Calculated properties

According to PBE0, triclinic ordered Ta0.5Nb0.5SbO5 (space group P1) has a computed VBM–CBM gap of 4.36 eV. According to RPBE, LaY5Al2O12 (space group Cm) (remark: doubtful: it includes the strain energy of another functional's geometry) has a ΔH_f of -3.31 eV atom⁻¹.